1. orthorhombic Al2 Ni3 (space group Fdd2, #43): MACE-MPA-0 (machine-learned potential) formation energy -0.52 eV atom⁻¹